Simulation summary

We ran DFT-r2SCAN on a (110)-oriented surface of MgAs2O6 in C2/c and found that its surface formation energy is 0.61 J m⁻². When BaLa2Ni6B6C3 in I4/mmm is calculated with DFT-r2SCAN, the elastic shear modulus is 67 GPa and the Young modulus is 176 GPa. We ran r2SCAN+rVV10 on a (210)-oriented surface of In2SnS4 in Pnma and found that its surface formation energy is 0.49 J m⁻². When calcium tetrafluoroborate in P2_1/c is calculated with DFT-r2SCAN, the elastic shear modulus is 15 GPa and the Young modulus is 40 GPa.